AlB2-type ZrB<sub>2</sub> (P6/mmm, No. 191); PBEsol + Boltzmann transport with electron-phonon scattering (remark: the same calculation in r2SCAN missed its lab check on Hall coefficients for a constant mean free path); normal Hall coefficient at 295 K (low field along a, negative for n-type conduction): -24.3 ×10⁻¹⁰ m³/C; R<sub>H</sub> (ordinary, B → 0, B ∥ c, T = 295 K, negative if electron-like): -14.0 ×10⁻¹⁰ m³/C; directional mean of the ordinary Hall coefficient for ω<sub>cτ</sub> ≪ 1 at 295 K (R<sub>H</sub> < 0 for electrons): -20.9 ×10⁻¹⁰ m³/C; 295 K Hall mobility calculated from directional means (phonon scattering only): 450 cm²/(V s)
intermetallic La<sub>2</sub>Pd<sub>2</sub>Pb (P4/mbm, No. 127), relaxed using the r2SCAN functional; PBEsol + Boltzmann transport with a constant mean free path (remark: the same calculation in r2SCAN missed its lab check; the mean Hall coefficient's sign depends on the scattering that is assumed); normal Hall coefficient at 295 K (low field along a, negative for n-type conduction): -0.177 ×10⁻¹⁰ m³/C; R<sub>H</sub> (ordinary, B → 0, B ∥ c, T = 295 K, negative if electron-like): -2.82 ×10⁻¹⁰ m³/C; directional mean of the ordinary Hall coefficient for ω<sub>cτ</sub> ≪ 1 at 295 K (R<sub>H</sub> < 0 for electrons): -1.06 ×10⁻¹⁰ m³/C